Calculated properties

We ran HSE06 ΔSCF on r2SCAN geometries on an In atom (with a share of the trapped electrons; neighbours O at 2.13, 2.19, 2.21 and 2.29 Å; nearest metal In at 2.81 Å; 1.84 Å from the defect) at an O vacancy (charge 0; the missing O was bonded to 2 In and 1 Ga; nearest metals In at 1.7 Å, In at 1.8 Å, Ga at 2.2 Å, Ga at 2.9 Å and In at 3.4 Å) in a-InGaZnO$_4$ (low density, 5.24 g/cc) (remark: not checked against measurements; a learned potential made the glass) and found that its XPS chemical shift ΔE$_b$ of the In 3d level relative to its mean in the defect-free film is -0.62 eV.